## scandium hafnium silicide ScHfSi4 (No. 38)
DFT-r2SCAN results
net magnetization: 0.00 Bohr magnetons per atom

## V2CH2 (C2/m)
DFT-r2SCAN results
net magnetization: 0.00 Bohr magnetons per atom

## lithium lutetium oxide Li10Lu10O19 (No. 5)
DFT-r2SCAN results
compression modulus: 106 GPa

## YN3H6 (No. 148)
DFT-HSE06 results
calculated bandgap energy: 4.49 eV

## Sc5Bi3 (P63/mcm)
r2SCAN+rVV10 results
remark: the magnetic order is undecided
net magnetization: 0.18 Bohr magnetons per atom

## tungsten molybdenum carbide WMoC (No. 29)
DFT-r2SCAN results
mean atomic volume: 12.4 Å^3/atom

## samarium gold silicide SmAu4Si2 (No. 65)
DFT-r2SCAN results
ρ: 12.78 g/cc
formation energy with respect to competing phases: -22 meV/atom
density of states at the Fermi energy: 0.29 per eV per atom

## CsCdZn3Ga3Al2Te3Se9 (P1), (1-10) surface
r2SCAN+rVV10 results
specific surface energy: 0.49 J/m2

## Ba2CuRuO6 (P4/mmm), neutral O vacancy
DFT-r2SCAN results
change in net magnetic moment per vacancy: 1.33 μB

## Ba3ScRuAsO4 (P4/nmm)
r2SCAN+rVV10 results
elastic shear modulus: 46 GPa
Young's modulus (Y): 119 GPa

## Ta31Sb5Se4 (No. 75)
DFT-r2SCAN results
ρ: 14.37 g/cc
formation energy with respect to competing phases: 97 meV/atom
cohesion energy: 6.90 eV atom⁻¹
density of states at the Fermi energy: 0.62 per eV per atom

## cesium lanthanum iridium silicide CsLa3Ir3Si10 (No. 63)
DFT-r2SCAN results
formation enthalpy: -0.70 eV atom⁻¹